Sr2Cu3Al6(10-10) (space group P-62m, no. 189), thickness t = 13.4 Å by r2SCAN → density of states within about 0.2 eV of the Fermi energy 0.337 states/eV per atom
gray As, two-dimensional structure, 1-layer slab by r2SCAN+D3(BJ) → calculated minimum direct band gap 2.459 eV [lab value: bulk As (orthorhombic, Cmce): band gap 0.3 eV (approximate, electrical gap, conductivity vs temperature)]
RhAl5 (space group I4/mcm, no. 140), silver substitutional on rhodium, dopant: Ag, 12.5% by vdW-DF-cx → density of states within about 0.4 eV of the Fermi energy 0.320 states/eV per atom
CsBF4 (space group Pnma, no. 62), radium substitutional on cesium, 1-in-4 replacement by B3PW91 (remark: doubtful) → total magnetic moment per cell 0.000 Bohr magnetons, maximum spin magnetic moment on a single atom 0.000 Bohr magnetons